crystal	space group	case	theory	remark	result
hexagonal cesium nickel fluoride	P63/mmc	-	hybrid DFT (HSE06)	-	calculated smallest valence-to-conduction band separation at the same k-point 6.18 eV
Co2NiSi	I-4m2	-	DFT (r2SCAN)	-	heat of formation -0.24 eV atom⁻¹
cubic Ni-Al compound NiAl2	Fm-3m	-	DFT (r2SCAN)	-	theoretical density 4.18 g/cm³; E_compound − E_competing phases 91 meV atom⁻¹; cohesive energy Ec 4.39 eV atom⁻¹; N(EF) 0.42 per eV per atom
triclinic CoGaGeO5	P-1	-	r2SCAN+U	-	theoretical density 5.81 g/cm³; E_compound − E_competing phases 41 meV atom⁻¹
PdHfO2	R-3m	-	DFT (r2SCAN)	-	net magnetization 0.00 μB per atom
tetragonal V-Pd compound VPd5	P4/mmm	double counting: fixed, bands: pbesol, kelvin: 600	PBEsol+DMFT at 600 K with a fixed double counting	-	magnetic-ion contribution to the states at the poorer edge of the DMFT gap (0 if there is no gap or a wide band sets it) 0.00 %
Mn4Rh3Pt	I4/mmm	(110) surface	DFT (r2SCAN)	-	γ_surf 2.14 J/m2
chalcopyrite silver aluminum telluride(211) surface	-	-	DFT (r2SCAN)	-	γ_surf 0.41 J/m2
tetragonal lanthanum cobalt silicide LaCo9Si4	I4/mcm	-	DFT (PBEsol)	the magnetic order is undecided	max. atomic moment 0.66 Bohr magnetons; magnetic polarization J 0.22 T; magnitude of the spin polarization at the Fermi level 29 %; energy of the lowest non-ferromagnetic order relative to the ferromagnetic state 0.0 meV per magnetic atom
rhombohedral gallium telluride Ga3Te2	R-3m	-	r2SCAN+rVV10	-	atomic volume 28.5 Å³ per atom
KRuO3	R-3	-	DFT (r2SCAN)	-	bulk modulus K 82 GPa
rhombohedral Ti-Mo compound Ti3Mo	R-3m	double counting: fixed, bands: r2scan, kelvin: 600	r2SCAN+DMFT at 600 K with a fixed double counting, paramagnetic	-	band gap of the paramagnetic state from DMFT 0.0 eV; mass enhancement m*/m from DFT+DMFT 1.26; maximum persistent local magnetic moment along one axis in the paramagnetic state (DMFT) 0.42 Bohr magnetons; maximum instantaneous local moment along a single axis (DMFT) 1.74 Bohr magnetons
trigonal nickel tin oxide Ni2SnO5	P-3m1	-	r2SCAN+U+rVV10	the magnetic order is undecided	net magnetization 0.25 μB per atom
ZrAuIn	F-43m	-	the relaxation of a second structure type (r2SCAN)	-	calculated Kohn–Sham gap of the ZrBeSi-type polymorph relative to the original structure -0.60 eV; volume change on transformation to the ZrBeSi-type structure -10.6 %
rhombohedral potassium manganese chromium oxide K3MnCrO8	R3m	-	r2SCAN+rVV10	-	heat of formation -1.93 eV atom⁻¹
tetragonal W-Tc compound W4Tc(210) surface	I4/m	-	DFT (r2SCAN)	-	γ_surf 3.47 J/m2
orthorhombic Ta-Nb-Rh compound Ta14NbRh	Cmmm	-	DFT (r2SCAN)	-	bulk modulus K 207 GPa
cubic Th-Sc-Pt compound ThScPt2	Fm-3m	-	DFT (r2SCAN)	-	theoretical density 13.03 g/cm³; E_compound − E_competing phases 217 meV atom⁻¹; cohesive energy Ec 6.43 eV atom⁻¹; N(EF) 0.86 per eV per atom
rhombohedral CsCN (cesium cyanide)	R3m	-	diffusion Monte Carlo on cohesion (with LDA's fixed nodes, against r2SCAN)	-	change in cohesive energy on going from DFT to diffusion QMC 0.06 eV atom⁻¹
orthorhombic Ti-Mn-Fe-Al compound Ti2Mn2FeAl(021) surface	Cmcm	-	DFT (r2SCAN)	-	γ_surf 2.12 J/m2
hexagonal yttrium nickel arsenide Y2NiAs2(10-13) surface	P63/mmc	no spin	DFT (r2SCAN)	-	WF 3.91 eV
orthorhombic Ta-W-Mn-Al compound Ta2WMn5Al	Imma	-	DFT (r2SCAN)	-	bulk modulus K 143 GPa
PNTe	Cmce	-	r2SCAN+rVV10	-	theoretical density 4.50 g/cm³; E_compound − E_competing phases 230 meV atom⁻¹; cohesive energy Ec 3.63 eV atom⁻¹; N(EF) 0.03 per eV per atom
tetragonal cesium potassium manganese hydride Cs2KMnH6	I4/mmm	-	DFT (r2SCAN)	-	bulk modulus K 20 GPa